Calculated properties

junction between InP and In₀.₈₁₂₅Al₀.₁₈₇₅P, pseudomorphic on InP(001) / HSE06 + SOC / CBO (second layer relative to the first layer): 0.250 eV / VBO (first layer relative to the second layer): 0.0411 eV / calculated bandgap of the first layer: 1.38 eV / calculated bandgap of the second layer: 1.68 eV
junction between In₀.₅₆₂₅Ga₀.₄₃₇₅As₀.₆₂₅P₀.₃₇₅ and Al₀.₁₈₇₅Ga₀.₈₁₂₅As, pseudomorphic on GaAs(001) / HSE06 + SOC / CBO (second layer relative to the first layer): 0.343 eV / VBO (first layer relative to the second layer): 0.109 eV / calculated bandgap of the first layer: 1.08 eV / calculated bandgap of the second layer: 1.53 eV
junction between In₀.₅Al₀.₅As and In₀.₅Ga₀.₅As, pseudomorphic on InP(001) / HSE06 + SOC / CBO (second layer relative to the first layer): -0.501 eV / VBO (first layer relative to the second layer): -0.276 eV / calculated bandgap of the first layer: 1.43 eV / calculated bandgap of the second layer: 0.652 eV
InAs/In0.625Ga0.375As0.5Sb0.5 on In0.625Ga0.375As0.5Sb0.5(001) / HSE06 + SOC / CBO (second layer relative to the first layer): 0.352 eV / VBO (first layer relative to the second layer): -0.315 eV / calculated bandgap of the first layer: 0.204 eV / calculated bandgap of the second layer: 0.242 eV
junction between Mg₀.₁₂₅Zn₀.₈₇₅O and Mg₀.₂₅Cd₀.₂₅Zn₀.₅O, pseudomorphic on Mg₀.₁₂₅Zn₀.₈₇₅O(0001) / HSE06 + SOC / CBO (second layer relative to the first layer): -0.418 eV / calculated bandgap of the first layer: 2.74 eV / calculated bandgap of the second layer: 2.38 eV
junction between GaAs and Al₀.₁₂₅Ga₀.₈₇₅As₀.₉₃₇₅P₀.₀₆₂₅, pseudomorphic on GaAs(001) / HSE06 + SOC / CBO (second layer relative to the first layer): 0.0953 eV / VBO (first layer relative to the second layer): 0.0916 eV / calculated bandgap of the first layer: 1.30 eV / calculated bandgap of the second layer: 1.49 eV
In0.125Al0.875As0.0625Sb0.9375/AlAs0.3125Sb0.6875 on AlSb(001) / HSE06 + SOC / CBO (second layer relative to the first layer): -0.288 eV / VBO (first layer relative to the second layer): 0.0926 eV / calculated bandgap of the first layer: 1.48 eV / calculated bandgap of the second layer: 1.28 eV
junction between GaAs and GaAs₀.₉₃₇₅P₀.₀₆₂₅, pseudomorphic on GaAs(001) / HSE06 + SOC / CBO (second layer relative to the first layer): 0.0300 eV / VBO (first layer relative to the second layer): 0.0201 eV / calculated bandgap of the first layer: 1.30 eV / calculated bandgap of the second layer: 1.35 eV
junction between InAs and AlSb, pseudomorphic on InAs₀.₇₅P₀.₂₅(110) / HSE06 + SOC / CBO (second layer relative to the first layer): 1.15 eV / VBO (first layer relative to the second layer): -0.298 eV / calculated bandgap of the first layer: 0.332 eV / calculated bandgap of the second layer: 1.19 eV; vs experiment: the interface of AlSb with InAs: conduction band offset = 1.35 eV (AlSb's edge is the higher, 300 K), valence band offset = 0.13 eV (AlSb's edge is the higher, (001) face)
junction between Zn₀.₅Mg₀.₅S and GaP, pseudomorphic on GaP(110) / HSE06 + SOC (remark: this method failed a lab check: barrier for electrons) / CBO (second layer relative to the first layer): -0.131 eV
junction between AlAs₀.₅P₀.₅ and In₀.₀₆₂₅Ga₀.₉₃₇₅P, pseudomorphic on GaAs(001) / HSE06 + SOC / CBO (second layer relative to the first layer): 0.184 eV / VBO (first layer relative to the second layer): -0.438 eV / calculated bandgap of the first layer: 1.92 eV / calculated bandgap of the second layer: 1.67 eV
junction between GaAs₀.₆₂₅P₀.₃₇₅ and Al₀.₅Ga₀.₅As₀.₈₁₂₅Sb₀.₁₈₇₅, pseudomorphic on GaAs(001) / HSE06 + SOC / CBO (second layer relative to the first layer): 0.0873 eV / VBO (first layer relative to the second layer): -0.182 eV / calculated bandgap of the first layer: 1.62 eV / calculated bandgap of the second layer: 1.52 eV